crystal  space group  functional  result
cubic InBi<sub>3</sub>  Im-3m  r²SCAN+rVV10  density 9.61 g/cm³; energy above competing phases 63 meV/atom; cohesive energy 2.53 eV/atom; states at Fermi level 0.57 per eV per atom
Zr2MnCo4SnSb2  P3m1  r2SCAN  density 8.36 g/cm³; energy above competing phases 92 meV/atom; cohesive energy 4.61 eV/atom; states at Fermi level 0.26 per eV per atom
rhombohedral NaIrO<sub>2</sub>  R-3m  r2SCAN  density 9.29 g/cm³; energy above competing phases 58 meV/atom; cohesive energy 4.62 eV/atom
monoclinic Tl<sub>3</sub>BiF<sub>6</sub>  P2<sub>1</sub>/c  r2SCAN  density 7.37 g/cm³; energy above competing phases 43 meV/atom; cohesive energy 3.53 eV/atom